{"formula": "Hf₀.₅Zr₀.₅O₂ in the polar orthorhombic Pca2_1 structure with Y replacing 6.25% and Sc replacing 6.25% of the cations, charge-balanced by vacancies on 3.12% of the O sites", "case": "0 GPa, Hf₁₄Zr₁₄Y₂Sc₂O₆₂ quasirandom supercell, single configuration, single domain, 1-axis on the long axis, 3-axis on the polarization vector as defined from cubic fluorite", "xc": "r2SCAN+rVV10", "remark": "not checked against measurements; the polar phase is strongly distorted; functionals disagree widely", "piezoelectric tensor component d33 [pm/V]": 0.4, "thin-film piezoelectric coefficient d33,f along c, substrate-clamped [pm/V]": 1.89}
{"formula": "wz-GaN:Li,Ti with 12.5% Li and 25% Ti as percentages of all cation sites", "case": "single-domain, fully relaxed Ga₃₀Ti₁₂Li₆N₄₈ supercell, one special quasi-random structure", "xc": "HSE06", "remark": "the same calculation in r2SCAN+rVV10 missed its lab check; functionals disagree widely", "piezoelectric tensor component d33 [pm/V]": 6.0, "thin-film piezoelectric coefficient d33,f along c, substrate-clamped [pm/V]": 3.89}
{"formula": "Sc- and Ta-codoped o-ZrO₂ (Pca2₁), Sc at 6.25% and Ta at 6.25% of the cation sublattice", "case": "0 GPa, Zr₂₈Sc₂Ta₂O₆₄ quasirandom supercell, single configuration, single domain, 1-axis on the long axis, 3-axis on the polarization vector as defined from cubic fluorite", "xc": "PBEsol", "remark": "not checked against measurements", "piezoelectric tensor component d33 [pm/V]": -2.4, "piezoelectric tensor component d31 [pm/V]": -2.9, "piezoelectric tensor component d32 [pm/V]": -2.9, "piezoelectric tensor component d15 [pm/V]": -3.5, "piezoelectric tensor component d24 [pm/V]": 9.6, "thin-film piezoelectric coefficient d33,f along c, substrate-clamped [pm/V]": -4.24}
{"formula": "Gd- and Nb-codoped o-HfO₂ (Pca2₁), Gd at 12.5% and Nb at 12.5% of the cation sublattice", "case": "0 GPa, Hf₂₄Gd₄Nb₄O₆₄ quasirandom supercell, single configuration, single domain, 1-axis on the long axis, 3-axis on the polarization vector as defined from cubic fluorite", "xc": "HSE06", "remark": "not checked against measurements", "piezoelectric tensor component d33 [pm/V]": -3.2, "piezoelectric tensor component d31 [pm/V]": -12.7, "piezoelectric tensor component d32 [pm/V]": -1.9, "piezoelectric tensor component d15 [pm/V]": -8.0, "piezoelectric tensor component d24 [pm/V]": 7.8, "thin-film piezoelectric coefficient d33,f along c, substrate-clamped [pm/V]": -5.70}
{"formula": "wz-GaN:Li,Nb with 8.33% Li and 8.33% Nb as percentages of all cation sites", "case": "single-domain, fully relaxed Ga₄₀Li₄Nb₄N₄₈ supercell, one special quasi-random structure", "xc": "LDA", "remark": "the same calculation in r2SCAN+rVV10 missed its lab check", "piezoelectric tensor component d33 [pm/V]": 4.6, "piezoelectric tensor component d31 [pm/V]": -2.2, "piezoelectric tensor component d15 [pm/V]": -3.1, "thin-film piezoelectric coefficient d33,f along c, substrate-clamped [pm/V]": 3.16}
{"formula": "wz-ZnO:Li,Sc with 4.17% Li and 4.17% Sc as percentages of all cation sites", "case": "single-domain, fully relaxed Zn₄₄Li₂Sc₂O₄₈ supercell, one special quasi-random structure", "xc": "LDA", "remark": "the same calculation in r2SCAN+rVV10 missed its lab check", "piezoelectric tensor component d33 [pm/V]": 13.7, "piezoelectric tensor component d31 [pm/V]": -6.7, "piezoelectric tensor component d15 [pm/V]": -13.8, "thin-film piezoelectric coefficient d33,f along c, substrate-clamped [pm/V]": 6.40}
{"formula": "La-doped wurtzite Ga₀.₇₅Sc₀.₂₅N with La on 4.17% of cation sites", "case": "single-domain, fully relaxed Ga₃₄Sc₁₂La₂N₄₈ supercell, one special quasi-random structure", "xc": "LDA", "remark": "the same calculation in r2SCAN+rVV10 missed its lab check", "piezoelectric tensor component d33 [pm/V]": 11.8, "piezoelectric tensor component d31 [pm/V]": -4.8, "piezoelectric tensor component d15 [pm/V]": -4.9, "thin-film piezoelectric coefficient d33,f along c, substrate-clamped [pm/V]": 7.12}
{"formula": "wurtzite GaN with Mg on 12.5% of the cation sites and Ge on 12.5% of the cation sites", "case": "stress-free, one quasi-random Ga36Mg6Ge6N48 cell, single domain", "xc": "PBEsol", "remark": "the same calculation in r2SCAN+rVV10 missed its lab check", "piezoelectric tensor component d33 [pm/V]": 3.3, "piezoelectric tensor component d31 [pm/V]": -1.7, "piezoelectric tensor component d15 [pm/V]": -3.5, "thin-film piezoelectric coefficient d33,f along c, substrate-clamped [pm/V]": 2.45}
{"formula": "polar orthorhombic (Pca21) Hf0.5Zr0.5O2 with uncompensated vacancies on 4.69% of the O sites", "case": "stress-free, one quasi-random Hf16Zr16O61 cell, single domain, axis 1 the long one and 3 along the polarization as counted from fluorite", "xc": "LDA", "remark": "not checked against measurements", "piezoelectric tensor component d33 [pm/V]": -6.1, "piezoelectric tensor component d31 [pm/V]": 0.1, "piezoelectric tensor component d32 [pm/V]": -1.9, "piezoelectric tensor component d15 [pm/V]": -1.4, "piezoelectric tensor component d24 [pm/V]": 8.1, "thin-film piezoelectric coefficient d33,f along c, substrate-clamped [pm/V]": -6.82}
{"formula": "wurtzite-structure GaN alloyed with Sc at 25% cation-site occupancy, Sc atoms filling entire columns along c", "case": "Ga₃₆Sc₁₂N₄₈ supercell, cell relaxed to zero stress, no domain walls", "xc": "LDA", "remark": "the same calculation in r2SCAN+rVV10 missed its lab check", "piezoelectric tensor component d33 [pm/V]": 7.8, "piezoelectric tensor component d31 [pm/V]": -3.3, "piezoelectric tensor component d15 [pm/V]": -3.8, "thin-film piezoelectric coefficient d33,f along c, substrate-clamped [pm/V]": 5.02}
{"formula": "polar orthorhombic (Pca21) HfO2 with Si on 6.25% of the cation sites and Ce on 6.25% of the cation sites", "case": "stress-free, one quasi-random Hf28Si2Ce2O64 cell, single domain, axis 1 the long one and 3 along the polarization as counted from fluorite", "xc": "r2SCAN+rVV10", "remark": "not checked against measurements", "piezoelectric tensor component d33 [pm/V]": -4.0, "piezoelectric tensor component d31 [pm/V]": -4.1, "piezoelectric tensor component d32 [pm/V]": -3.0, "piezoelectric tensor component d15 [pm/V]": -4.7, "piezoelectric tensor component d24 [pm/V]": 9.1, "thin-film piezoelectric coefficient d33,f along c, substrate-clamped [pm/V]": -6.04}
{"formula": "wz-GaN:Mg,Zr with 4.17% Mg and 4.17% Zr as percentages of all cation sites", "case": "single-domain, fully relaxed Ga₄₄Mg₂Zr₂N₄₈ supercell, one special quasi-random structure", "xc": "r2SCAN+rVV10", "remark": "this method missed its lab check", "piezoelectric tensor component d33 [pm/V]": 3.7, "piezoelectric tensor component d31 [pm/V]": -1.8, "piezoelectric tensor component d15 [pm/V]": -3.5, "thin-film piezoelectric coefficient d33,f along c, substrate-clamped [pm/V]": 2.68}
{"formula": "In-doped wurtzite GaN with In on 41.7% of cation sites", "case": "single-domain, fully relaxed Ga₂₈In₂₀N₄₈ supercell, one special quasi-random structure", "xc": "PBEsol", "remark": "the same calculation in r2SCAN+rVV10 missed its lab check", "piezoelectric tensor component d33 [pm/V]": 4.7, "piezoelectric tensor component d31 [pm/V]": -2.4, "piezoelectric tensor component d15 [pm/V]": -5.1, "thin-film piezoelectric coefficient d33,f along c, substrate-clamped [pm/V]": 3.16}
{"formula": "Zn-doped wurtzite BeO with Zn on 50% of cation sites", "case": "single-domain, fully relaxed Be₂₄Zn₂₄O₄₈ supercell, one special quasi-random structure", "xc": "HSE06", "remark": "not checked against measurements", "piezoelectric tensor component d33 [pm/V]": 5.5, "piezoelectric tensor component d31 [pm/V]": -2.5, "piezoelectric tensor component d15 [pm/V]": -2.3, "thin-film piezoelectric coefficient d33,f along c, substrate-clamped [pm/V]": 3.62}
{"formula": "wurtzite Al0.75Sc0.25N with Zn on 6.25% of the cation sites and compensating vacancies on 2.08% of the N sites", "case": "stress-free, one quasi-random Al33Sc12Zn3N47 cell, single domain", "xc": "HSE06", "remark": "the same calculation in r2SCAN+rVV10 missed its lab check", "piezoelectric tensor component d33 [pm/V]": 13.6, "piezoelectric tensor component d31 [pm/V]": -5.1, "piezoelectric tensor component d15 [pm/V]": -3.1, "thin-film piezoelectric coefficient d33,f along c, substrate-clamped [pm/V]": 8.51}
{"formula": "Gd-doped wurtzite Al₀.₆₇Sc₀.₃₃N with Gd on 12.5% of cation sites", "case": "single-domain, fully relaxed Al₂₆Sc₁₆Gd₆N₄₈ supercell, one special quasi-random structure", "xc": "r2SCAN", "remark": "the same calculation in r2SCAN+rVV10 missed its lab check", "piezoelectric tensor component d33 [pm/V]": 26.0, "piezoelectric tensor component d31 [pm/V]": -10.0, "piezoelectric tensor component d15 [pm/V]": -2.7, "thin-film piezoelectric coefficient d33,f along c, substrate-clamped [pm/V]": 13.04}